Calculations on Ge1 O6 Ti2 Zn1 (space group R3) ((0001) in-plane biaxial strain of -1%) with r²SCAN yield a lattice parameter a of 5.089 Å, a lattice parameter c of 14.79 Å, a density of 4.952 g/cm^3, a mean nearest-neighbour distance of 1.915 Å, a shortest O nearest-neighbour distance of 1.865 Å and a longest O bond length in the first coordination shell of 2.055 Å.